Calculated properties

| formula | space group | method | remark | formation energy [eV/atom] |
|---|---|---|---|---|
| Ga1 O6 Sc3 | #148 | DFT-LDA | doubtful: it includes the strain energy of another functional's geometry | -3.50 |
| Al2 Ca1 Te4 | #97 | r2SCAN meta-GGA | - | -0.91 |
| Al1 Ca1 Ga2 Mg1 | #119 | GGA-PBEsol | - | -0.37 |
| AgGa2BiTe2 | I-4m2 | DFT-LDA | - | -0.11 |
| Au9 Li1 Pt2 | #164 | TM | - | -0.08 |
| Zr2Cu2Ag2InAl | P-4m2 | r2SCAN meta-GGA | - | -0.21 |
| As1 Ru1 Se1 | #14 | HSE06 hybrid DFT | doubtful: it includes the strain energy of another functional's geometry | -0.61 |
| Ba1 Cu1 Zn2 | #160 | OFR2 | - | -0.18 |
| Be1 Hg3 S4 | #215 | GGA-PBEsol | - | -0.39 |
| Al1 Ge1 Si1 Zr2 | #44 | r2SCAN meta-GGA | - | -0.75 |
| Ag1 Au1 Hf1 | #107 | BEEF-vdW | - | -0.23 |
| Ge1 Hf2 Si1 Ti2 | #99 | GGA-PBEsol | - | -0.77 |
| LiAgGa2S4 | I-4 | SG4 | doubtful: it includes the strain energy of another functional's geometry | -0.72 |
| Ga4 In2 P3 Sb3 | #156 | GGA-PBEsol | - | -0.17 |
| HfRh2Zn | Pmmm | r²SCAN+SOC | - | -0.85 |
| Bi1 Cs2 I6 In1 | #148 | r2SCAN meta-GGA | - | -1.21 |
| Fe2 Ge4 Ir1 Ru1 Sr2 | #21 | GGA-PBEsol | - | -0.43 |
| TiVN | P4/nmm | GGA-PBEsol | - | -1.33 |
| Na2SnGeBr6 | R3 | r2SCAN meta-GGA | doubtful: the cell's symmetry or starting geometry may have kept it from a lower structure | -1.23 |
| BaCaGa | P4/nmm | PET-OMAD-S (machine-learned potential) | - | -0.29 |
| AcCuSO6 | P312 | SevenNet-l3i5+D3(BJ) (machine-learned potential) | - | -1.49 |
| Ag1 Fe1 Sb1 | #129 | GGA-PBEsol | - | 0.13 |
| Cd1 Cs1 P1 | #194 | GAM | - | -0.12 |
| Bi1 Ir1 Te1 | #29 | PET-MAD-S 1.6 (machine-learned potential) | - | -0.30 |